DFT results

HSE03 gives Ga5AlPN2As3 (space group Pm) (remark: doubtful: it includes the strain energy of another functional's geometry) an energy of mixing from Ga5AlP3As3 and Ga5AlN3As3 in the Pm structure of 68.85 meV/atom.